1. tetragonal SnPb4S2Te3 in I4mm, tetragonal: PET-OMAD-S (machine-learned potential) (remark: without LO-TO splitting) highest zone-center phonon 185 cm-1
2. Co2Pt4AuCu in P4mm: EAM (force field) (remark: without LO-TO splitting) highest zone-center phonon 241 cm-1
3. LuInH4F2 in I4/mmm: SevenNet-l3i5 (machine-learned potential) (remark: without LO-TO splitting) highest zone-center phonon 1734 cm-1
4. monoclinic Na4IrS4 in C2/m, monoclinic: hybrid DFT (HSE06) (remark: not the ground state; without LO-TO splitting) highest zone-center phonon 403 cm-1
5. monoclinic C4H10N2S4 in P21/c, monoclinic: rVV10 (remark: without LO-TO splitting) highest zone-center phonon 3276 cm-1
6. orthorhombic SnPtO4 in Cmmm, orthorhombic: DFT-PBEsol (remark: without LO-TO splitting) highest zone-center phonon 767 cm-1
7. TaTiMoPd in P4mm: PET-OMat-S (machine-learned potential) (remark: without LO-TO splitting) highest zone-center phonon 280 cm-1
8. La2Ru2GaSi in P4mm: PET-OMat-S (machine-learned potential) (remark: without LO-TO splitting) highest zone-center phonon 330 cm-1
9. tetragonal V8Cr in I4/mmm, tetragonal: MACE-MPA-0 (machine-learned potential) (remark: without LO-TO splitting) highest zone-center phonon 268 cm-1
10. tetragonal LaRh2Ga2 in P4/nmm, tetragonal: DFT-PBEsol (remark: without LO-TO splitting) highest zone-center phonon 250 cm-1
11. orthorhombic TiNbRu3Al3 in Pmm2, orthorhombic: PET-MAD-S 1.6 (machine-learned potential) (remark: without LO-TO splitting) highest zone-center phonon 410 cm-1
12. Ba2Ir4In3Ga in P-4m2: PET-OMat-S (machine-learned potential) (remark: without LO-TO splitting) highest zone-center phonon 184 cm-1
13. trigonal Nb2Ru in P-3m1, trigonal: DFT-PBEsol (remark: without LO-TO splitting) highest zone-center phonon 249 cm-1
14. monoclinic CsAsF4 in C2, monoclinic: PET-MAD-S 1.6 (machine-learned potential) (remark: without LO-TO splitting) highest zone-center phonon 621 cm-1
15. hexagonal VInO3 in P63/mmc, hexagonal: MACE-MPA-0 (machine-learned potential) (remark: without LO-TO splitting) highest zone-center phonon 663 cm-1
16. Ti2TaNbNi2Si10 in I4/mmm: DFT-PBEsol (remark: without LO-TO splitting) highest zone-center phonon 469 cm-1